ZnSe (No. 129) | Stillinger-Weber (force field) (remark: doubtful: it includes the strain energy of another functional's geometry) | energy relative to the zinc blende structure 1047 meV/atom
wurtzite BP | DFT (PBE) (remark: doubtful: it includes the strain energy of another functional's geometry) | energy relative to the zinc blende structure 11.07 meV/atom